* ZnAl2SnAs4 (space group I-42m): HSE theoretical electronic band gap 1.62 eV
* ZnCdSi2P4 (space group No. 82): AM05 mean atomic volume 19.9 Å^3/atom